Calculated properties

Within r2SCAN, V4GaGe (P4/mmm) (-1% biaxial strain in the (001) plane) is found to have a minimum optical phonon frequency ω_min at the Γ point (imaginary modes negative) of 136.8 cm⁻¹. Within rVV10, trigonal HfReS2Te2 (P3m1, #156) is found to have a ρ_calc of 7.760 g/cm^3, a mean nearest-neighbour distance of 2.614 Å, an a-axis lattice constant of 3.618 Å, a c-axis lattice parameter of 12.91 Å and an average Re-site bond length (6 nearest neighbors) of 2.609 Å. trigonal Hf3S4Se2 (P3m1, #156) was studied in HSE06+D3(BJ) (remark: doubtful: it includes the strain energy of another functional's geometry), where its formation energy per atom equals -1.7 eV atom⁻¹. tetragonal Be4CdTe5 (I-4m2, #119) (under uniaxial strain of +1.6% in the [001] direction) was studied in r2SCAN, where its average volume per atom equals 25 Å^3/atom.